Simulation summary

Hf3B2Bi [P6_3/mmc], neutral Hf interstitial (Hf(i)), 36-atom supercell, elemental reference states | r2SCAN+SOC (remark: doubtful: it includes the strain energy of another functional's geometry) | defect formation enthalpy ΔHf 5.3 eV
Mg15Si [P-6m2], neutral Mg vacancy (V(Mg)) (site 4 of 5), silicon-rich, 48 atoms/cell | OFR2 (remark: doubtful: it includes the strain energy of another functional's geometry) | defect formation enthalpy ΔHf 0.7 eV
Zr3Ti2N5 [I4/mmm], neutral Ti-on-Zr antisite (Ti(Zr)) (site 2 of 2), 50-atom supercell, elemental reference states | r2SCAN | defect formation enthalpy ΔHf 0.1 eV
SrMg8Zn4 [I4/mmm], neutral interstitial N atom (N(i)), 52-atom supercell, elemental reference states | PBEsol | defect formation enthalpy ΔHf -1.4 eV
In5GaP5Sb [Pmm2], neutral In vacancy (V(In)) (site 5 of 5), 24-atom supercell, elemental reference states | PET-OMat-S (machine-learned potential) | defect formation enthalpy ΔHf 3.9 eV
HfZr6N7 [C2/m], neutral Hf-on-Zr antisite (site 3 of 3), 28-atom cell, from the pure elements | HSE06 (remark: doubtful: it includes the strain energy of another functional's geometry) | defect formation enthalpy ΔHf 0.2 eV
Pt5AgSi [P4/mmm], neutral interstitial H atom (H(i)), 28-atom supercell, elemental reference states | TM (remark: doubtful: it includes the strain energy of another functional's geometry) | defect formation enthalpy ΔHf 0.1 eV
Ta4MoS3Se7 [R3m], neutral S vacancy (V(S)) (site 3 of 3), 45-atom supercell, elemental reference states | r2SCAN+D3(BJ) | defect formation enthalpy ΔHf 3.3 eV